DFT results

According to harmonic transition-state theory on rev-vdW-DF2, the reaction Si(CH3)2(N(C(CH3)(NCH(CH3)2))(CH(CH3)2))* → Si(CH3)(N(C(CH3)(NCH(CH3)2))(CH(CH3)2))* + CH3* on Co(0001) (remark: this method missed its lab check on barriers) has a log10 of the forward rate constant in s⁻¹ at 200 °C of 4.7, a log10 of the forward rate constant in s⁻¹ at 300 °C of 5.9, a log10 of the forward rate constant in s⁻¹ at 400 °C of 6.8 and a log10 of the reverse reaction rate per site in s⁻¹ at unit coverages and 300 °C of 2.7.
At the harmonic transition-state theory on optB88-vdW//rev-vdW-DF2 level, the reaction Ru(acac)2(CO)2* → Ru(acac)2(CO)* + CO* on Al/Ru-terminated RuAl(110) (acac: acetylacetonate) (remark: the same calculation in rev-vdW-DF2 missed its lab check on barriers) shows a log10 of the forward rate constant in s⁻¹ at 200 °C of 9.0, a log10 of the forward rate constant in s⁻¹ at 300 °C of 9.9, a log10 of the forward rate constant in s⁻¹ at 400 °C of 10.5, a log10 of the reverse reaction rate per site in s⁻¹ at unit coverages and 300 °C of -2.6 and a log10 γ at 300 °C, γ = reaction probability per gas-surface collision of 0.0.
At the harmonic transition-state theory on optB88-vdW//rev-vdW-DF2 level, the reaction Ir(chd)* + O* → Ir* + cyclo[CH(O)CHCH2CH2CHCH]* on Ir(100) (chd: 1,3-cyclohexadiene) (remark: the same calculation in rev-vdW-DF2 missed its lab check on barriers; the saddle is only one stage's, and another may be higher; DFT didn't follow the whole path) shows a log10 of the forward rate constant in site⁻¹ s⁻¹ at 200 °C and unit coverages of -10.0, a log10 of the forward rate constant in site⁻¹ s⁻¹ at 300 °C and unit coverages of -6.2, a log10 of the forward rate constant in site⁻¹ s⁻¹ at 400 °C and unit coverages of -3.5 and a log10 of the reverse reaction rate per site in s⁻¹ at unit coverages and 300 °C of -1.2.
At the harmonic transition-state theory on rev-vdW-DF2 level, the reaction Ru(chd)(CO)3* → Ru(CO)3* + chd* on Ru(10-15) precovered with 5.9 NH per nm² (1.69 nm² cell, chd: 1,3-cyclohexadiene) (remark: this method missed its lab check on clean surfaces' barriers; the layer rearranges into a higher form than its reference, and a lower one may exist; an adsorbed state may be short-lived; the search may have missed a lower arrangement of the layer; DFT didn't follow the whole path; may be too fast, as any rise to the separated fragments isn't counted) shows a log10 of the forward rate constant in s⁻¹ at 200 °C of -1.5, a log10 of the forward rate constant in s⁻¹ at 300 °C of 1.0 and a log10 of the forward rate constant in s⁻¹ at 400 °C of 2.8.
At the harmonic transition-state theory on optB88-vdW//rev-vdW-DF2 level, the reaction Rh(acac)(CO)* → Rh(CO)* + acac* on Rh(100) (acac: acetylacetonate) (remark: the same calculation in rev-vdW-DF2 missed its lab check on barriers) shows a log10 of the forward rate constant in s⁻¹ at 200 °C of 3.9, a log10 of the forward rate constant in s⁻¹ at 300 °C of 5.5, a log10 of the forward rate constant in s⁻¹ at 400 °C of 6.6 and a log10 of the reverse reaction rate per site in s⁻¹ at unit coverages and 300 °C of 8.7.
According to harmonic transition-state theory on rev-vdW-DF2, the reaction CO* → C* + O* on Mo(110) precovered with 2.3 acac per nm² (1.75 nm² cell, acac: acetylacetonate) (remark: this method missed its lab check on clean surfaces' barriers; the layer has a lower arrangement that the search missed) has a log10 of the forward rate constant in s⁻¹ at 200 °C of 3.7, a log10 of the forward rate constant in s⁻¹ at 300 °C of 5.1, a log10 of the forward rate constant in s⁻¹ at 400 °C of 6.1 and a log10 of the reverse reaction rate per site in s⁻¹ at unit coverages and 300 °C of -9.9.
At the harmonic transition-state theory on rev-vdW-DF2 level, the reaction Al(iPr-amd)Cl2* → AlCl2* + iPr-amd* on Al/Cu-terminated θ-CuAl2(101) (iPr-amd: N,N'-diisopropylacetamidinate) (remark: this method missed its lab check on barriers) shows a log10 of the forward rate constant in s⁻¹ at 200 °C of 1.5, a log10 of the forward rate constant in s⁻¹ at 300 °C of 3.5, a log10 of the forward rate constant in s⁻¹ at 400 °C of 4.8, a log10 of the reverse reaction rate per site in s⁻¹ at unit coverages and 300 °C of 3.5 and a log10 γ at 300 °C, γ = reaction probability per gas-surface collision of -6.8.
According to harmonic transition-state theory on rev-vdW-DF2, the reaction SiI2CH3* → SiICH3* + I* on Si-terminated ZrSi2(021) (axes c < a < b) (remark: this method missed its lab check on barriers) has a log10 of the forward rate constant in s⁻¹ at 200 °C of 10.1, a log10 of the forward rate constant in s⁻¹ at 300 °C of 10.6, a log10 of the forward rate constant in s⁻¹ at 400 °C of 11.0 and a log10 of the reverse reaction rate per site in s⁻¹ at unit coverages and 300 °C of 3.4.
According to harmonic transition-state theory on optB88-vdW//rev-vdW-DF2, the reaction Ni(cyclo[C(CHCH3)CHCHCHCH])(EtCp)* → Ni(EtCp)* + cyclo[C(CHCH3)CHCHCHCH]* on Ni/Si-terminated NiSi(010) (axes b < a < c) (remark: the same calculation in rev-vdW-DF2 missed its lab check on barriers; an adsorbate's ring lies on the surface, and has nearly left its metal; the surface itself rearranges) has a log10 of the forward rate constant in s⁻¹ at 200 °C of 9.8, a log10 of the forward rate constant in s⁻¹ at 300 °C of 10.6 and a log10 of the forward rate constant in s⁻¹ at 400 °C of 11.2.
At the harmonic transition-state theory on RPBE//rev-vdW-DF2 level, the reaction SiCl4* → SiCl3* + Cl* on Ni-terminated δ-Ni2Si(100) (axes b < a < c) precovered with 15.3 Si per nm² (1.05 nm² cell) (remark: the reactant is unbound in this method, so this means little) shows a log10 of the forward rate constant in s⁻¹ at 200 °C of 2.7, a log10 of the forward rate constant in s⁻¹ at 300 °C of 4.3 and a log10 of the forward rate constant in s⁻¹ at 400 °C of 5.5.
At the harmonic transition-state theory on RPBE//rev-vdW-DF2 level, the reaction HfHCpCl* → HfHCl* + (Cp)* on Hf/N-terminated HfN(100) (remark: close to its periodic image, so may depend on the cell's size; a much lower path may exist; DFT didn't follow the whole path) shows a log10 of the forward rate constant in s⁻¹ at 200 °C of -4.7, a log10 of the forward rate constant in s⁻¹ at 300 °C of -1.6, a log10 of the forward rate constant in s⁻¹ at 400 °C of 0.6 and a log10 of the reverse reaction rate per site in s⁻¹ at unit coverages and 300 °C of 6.7.
At the harmonic transition-state theory on r2SCAN+rVV10//rev-vdW-DF2 level, the reaction WH2Cp2* + O* → WH2(Cp)* + cyclo[CH(O)CHCHCHCH]* on W(110) (remark: the same calculation in rev-vdW-DF2 missed its lab check on barriers; an adsorbate's ring lies on the surface, and has nearly left its metal; the saddle is only one stage's, and another may be higher; a lower path, on which other bonds change too, may exist; DFT didn't follow the whole path) shows a log10 of the forward rate constant in site⁻¹ s⁻¹ at 200 °C and unit coverages of -13.6, a log10 of the forward rate constant in site⁻¹ s⁻¹ at 300 °C and unit coverages of -9.1 and a log10 of the forward rate constant in site⁻¹ s⁻¹ at 400 °C and unit coverages of -5.9.
At the harmonic transition-state theory on optB88-vdW//rev-vdW-DF2 level, the reaction cyclo[CH(SiI)CHCHCHCH]* → cyclo[CH(Si)CHCHCHCH]* + I* on Si-terminated C49-TiSi2(021) (axes a < c < b) (remark: the same calculation in rev-vdW-DF2 missed its lab check on barriers; the barrier may be too low, as DFT didn't follow the whole path) shows a log10 of the forward rate constant in s⁻¹ at 200 °C of 8.1, a log10 of the forward rate constant in s⁻¹ at 300 °C of 8.9, a log10 of the forward rate constant in s⁻¹ at 400 °C of 9.5 and a log10 of the reverse reaction rate per site in s⁻¹ at unit coverages and 300 °C of 3.6.
At the harmonic transition-state theory on rev-vdW-DF2 level, the decomposition of SiI3CH3* to CH3* + SiI3* on the Si-terminated (10-11) facet of hexagonal-phase MoSi2 (remark: this method missed its lab check on barriers) shows a log10 of the forward rate constant in s⁻¹ at 200 °C of -3.6, a log10 of the forward rate constant in s⁻¹ at 300 °C of -0.7, a log10 of the forward rate constant in s⁻¹ at 400 °C of 1.3 and a log10 γ at 300 °C, γ = reaction probability per gas-surface collision of -12.4.